Task: estimate the SevenNet-0 (machine-learned potential) result for zinc-blende Si₀.₅Sn₀.₅.
Answer: relative energy vs. the Cm polymorph 21.75 meV/atom

Q: What does PBE+D3(BJ) give for MoVS2Se2 (space group P3m1) (-1.2% biaxial strain in the (0001) plane)?
A: The calculated band gap is 0.00 eV.

Q: What does PET-OMAD-S (machine-learned potential) give for the Rh-Cu compound RhCu₃ (space group Cmmm) (+0.75% (001) biaxial strain) (remark: without LO-TO splitting)?
A: The ω_max(Γ) is 267 cm-1.

Q: What does PET-MAD-S 1.6 (machine-learned potential) give for η-AuSn4 (space group Ccce) (-1.2% biaxial strain in the (100) plane)?
A: The strain energy per atom is 2.049 meV/atom and the average in-plane stress (σxx + σyy)/2 (tensile > 0) is -1.046 GPa.

Task: estimate the PET-MAD-S 1.6 (machine-learned potential) result for the Ti-Ru-Al compound TiRu₂Al (space group P4/mmm).
Answer: volume 13.9 Å³ per atom

Task: estimate the DFT-PBE result for TaNbWC3 (space group Imm2) (remark: doubtful: it includes the strain energy of another functional's geometry).
Answer: enthalpy of formation -0.37 eV per atom

Q: What does MACE-MPA-0 (machine-learned potential) give for the Ni-Cu-Hg compound NiCu₂Hg (space group P4/mmm)?
A: The volume is 13.9 Å³ per atom.

Q: What does DFT (LDA) give for TiAl3 (space group C2/m)?
A: The D(E) averaged from about 0.2 eV below to about 0.2 eV above EF is 0.518 states/eV per atom.